Y2RhIr3P4 (P-4m2) / r²SCAN / shear modulus 66.4 GPa / Young's modulus of elasticity 179 GPa / Poisson's ratio ν 0.35 / mass per unit volume 10.1 g cm⁻³ / bulk modulus 194 GPa / universal elastic anisotropy index 0.26
Ba4LaZr3O12 (Im-3m) / r²SCAN / 5p orbital population per Ba atom (occupied states) 5.9 / band center ε_5p − EF of occupied Ba states -11.08 eV / 5d orbital population per La atom (occupied states) 1.4 / band center ε_5d − EF of occupied La states -2.60 eV / 4f orbital population per La atom (occupied states) 0.3 / band center ε_4f − EF of occupied La states -1.42 eV
Ce(IO3)3 (P21/c) / r²SCAN / electron effective mass m* 11.00 m0
Ag3Ga4 (P-1) / r²SCAN / 44 component of the elastic stiffness tensor in Voigt notation 26.3 GPa / 55 component of the elastic stiffness tensor in Voigt notation 12.4 GPa / 66 component of the elastic stiffness tensor in Voigt notation 27.3 GPa / 14 component of the elastic stiffness tensor in Voigt notation 3.0 GPa / 15 component of the elastic stiffness tensor in Voigt notation -0.7 GPa / 16 component of the elastic stiffness tensor in Voigt notation -0.8 GPa